Calculated properties

| compound | symmetry | case | functional | remark | result |
|---|---|---|---|---|---|
| w-ZnO with 8.33% In and 4.17% compensating vacancies on the cation sublattice | - | 0 GPa, one Zn42In4O48 quasirandom supercell, spatially uniform +P to −P switching through P6_3/mmc | LDA | the same calculation in r2SCAN+rVV10 missed its lab check; real films switch at far lower fields | theoretical intrinsic coercivity from the steepest slope of the polarization-reversal path, forward 13.5 MV/cm; intrinsic coercive field from max. dE/dP along the path, backward switching 13.8 MV/cm |
| SnCl4 + CH3CH(CH3)OH → Sn(CH3CH(CH3)O)Cl3 + HCl (protonolysis, gas phase) | - | - | ωB97X-D3(BJ) | - | Δ‡S at 298 K and 1 bar (singlet PES, referenced to separated reactants) -170.1 J/(mol K); ZPE contribution to ΔH‡ relative to the separated reactants on the singlet surface -9.1 kJ/mol |
| bare Mo(110) | - | surface Mo atom (bonded to 10 Mo, and to N and C of the adsorbate; 0.1 Å above the adsorbate-free surface's top heavy atom) beside reacted SiH2(NEt2)2 (split into C8H21N2Si (on Mo) and H (on Mo)), coverage 0.65 per nm² | PBEsol ΔSCF on r2SCAN+rVV10 geometries | its lab check passed, but had no case like this; other products may be lower | Mo 3d5/2 core-level binding energy relative to EF (calibrated against one experimental peak) 227.88 eV; molybdenum 3d5/2 core-electron binding energy shift (ΔCEBE) from the same level in the substrate -0.01 eV |
| Ga3AlP4 | P-43m | Gd on Al's site, an ordered alloy | HSE | - | nearest-neighbour Gd–P distance, charge state 0 2.66 Å; displacement of Gd from the lattice site in charge state 0 0.04 Å |
| SiO2-covered Si3N4 | - | Si atom (bonded to 4 N at 1.64 to 1.84 Å; 1.6 Å from the defect's centre; 3.9 Å into the amorphous Si3N4 from the interface) at an N dangling bond (backed by two Si) (charge -1; 4.4 Å into the amorphous Si3N4 from the interface) in a stack | HSE06 ΔSCF | atoms' shifts narrowly missed their lab check; one small model of the interface; the frozen core made Si's shifts 12% too large in test molecules | Si 2p binding energy shift relative to the average inside the defect-free amorphous Si3N4 -0.99 eV |
| zinc(II) oxide (ZnO) | - | Pd substitutional on Zn, charge state +1, 3 unpaired electrons | r2SCAN + T-matrix | not checked against measurements; the defect's scattering is probably a little low; a charged defect's resonance can depend on the cell's size; leaves out scattering by the defect's spin or reorientation | lowest resonant phonon-scattering frequency, sharp or broad, from the scattering phase shifts 2.0 THz |
| amorphous In-Ga-Zn-O (In:Ga:Zn = 1:1:2) | - | O atom (bonded to 1 In and 2 Zn; 3.04 Å from the defect) at interstitial H (charge +1; as a hydroxyl; nearest metals Ga at 2.5 Å, In at 2.6 Å, In at 2.7 Å, Ga at 2.9 Å and Zn at 3.0 Å) | r²SCAN | not checked against measurements; a learned potential made the glass; without the cell's charged background, about 0.2 eV higher per unit of positive charge; with the core hole its sign may differ | O 1s BE shift (initial state only) vs. mean O BE of the defect-free film -0.51 eV; initial-state oxygen 1s core-electron binding energy minus that of the same atom without the defect -0.01 eV |
| amorphous In-Ga-Zn-O (In:Ga:Zn = 1:2:1) | - | O atom (bonded to 2 In and 2 Ga at 1.92 to 2.52 Å), melt-quench model no. 8, without defects | r2SCAN with semicore states | such values missed their lab check; a learned potential made the glass | ¹⁷O C_Q -4.02 MHz |